DFT results

Ti2Pt2AlSb (I-42d) was studied in DFT-r2SCAN (remark: doubtful), where its conduction-band effective mass equals 0.62 m₀.
Within r2SCAN+D3(BJ), Na2Bi2O2SSe (P4mm) is found to have a conduction-band effective mass of 0.26 m₀.
MgHgZn2Te4 (I-4) was studied in DFT-r2SCAN, where its conduction-band effective mass equals 0.11 m₀.
LiAlSnS4 (I-4) was studied in DFT-r2SCAN, where its conduction-band effective mass equals 0.51 m₀.
SnHgSeTe (P63mc) was studied in r2SCAN+rVV10 (remark: doubtful), where its conduction-band effective mass equals 0.30 m₀.
CsRbH4P2 (Pm) was studied in r2SCAN+rVV10, where its conduction-band effective mass equals 0.68 m₀.
Within MS0, Mg2CdZn2S5 (R3m) is found to have a conduction-band effective mass of 0.22 m₀.
AgZn2AlS4 (I-42m) was studied in DFT-PBEsol, where its conduction-band effective mass equals 0.19 m₀.
AgGaSTe (I212121) was studied in optB88-vdW, where its conduction-band effective mass equals 0.07 m₀.
CaAg2S2 (P-3m1) was studied in DFT-r2SCAN, where its conduction-band effective mass equals 0.20 m₀.
BaCaAg4S4 (C2/m) was studied in SOGGA, where its conduction-band effective mass equals 0.14 m₀.
Within DFT-HSE06, K2CdThS4 (P2/m) is found to have a conduction-band effective mass of 0.70 m₀.
Sr3Bi2Se4Te2 (R-3m) was studied in rVV10, where its conduction-band effective mass equals 0.16 m₀.
Within DFT-PBEsol, ZrSi2C3 (I-4m2) (remark: doubtful: the gap is so narrow that the bands may be inverted) is found to have a conduction-band effective mass of 0.27 m₀.
KPbSeI (R3m) was studied in rMS-RPBEl, where its conduction-band effective mass equals 0.67 m₀.
Cs3SO4Br (P-43m) was studied in DFT-r2SCAN, where its conduction-band effective mass equals 0.49 m₀.